Compound; Symmetry; Case; Method; Remark; Result
Al2Ga3AsSb4; R3m, no. 160; uniaxial strain ∥ [0001]: -2.4%; DFT (LDA); -; calculated bandgap energy 0.00 eV
GaIr2Ta; I4/mmm, no. 139; -; vdW-DF; -; "electronic density of states near the Fermi level (within about 0.2 eV) 0.281 states/eV per atom; mean Fermi speed 3.965 10⁵ m/s"
BaSnO3; Imma; -; vdW-DF-cx; -; enthalpy of formation -2.47 eV per atom
CoRh2Hf; P4/mmm, no. 123; -; HSE12; -; calculated bandgap energy 0.00 eV
Si5C; I-4m2; +2.25% biaxial strain in the (001) plane; DFT-PBEsol; -; "electronic density of states near the Fermi level (within about 0.2 eV) 0.055 states/eV per atom; E_strain 9.825 meV atom⁻¹; average in-plane stress (tensile positive) 4.228 GPa"
Mg2Zn2S3Te; Amm2; -2.4% uniaxial strain along [010]; DFT-PBEsol; without LO-TO splitting; highest phonon wavenumber at q = 0 (without LO–TO splitting) 388 1/cm
Ag2GeSe2Te; Imm2; -; PET-OMAD-S (machine-learned potential); -; min. optical phonon freq. at Γ (imag. as negative) 26.37 1/cm
In6P3AsSb2; P3m1, no. 156; -; DFT-HSE06; -; volume 29.1 Å³/atom
ordered Mg0.5Cd0.5Se; P-4m2, no. 115; -; DFT (LDA); -; calculated bandgap energy 1.37 eV
SnHfS2Te2; P3m1, no. 156; -; HSE06+D3(BJ); -; calculated bandgap energy 0.00 eV
PdRuP; F-43m, no. 216; -; DFT-HSE06; -; enthalpy of formation -0.63 eV per atom
Sn2SrTe3; P-3m1, no. 164; -; DFT-PBEsol; -; volume 33.1 Å³/atom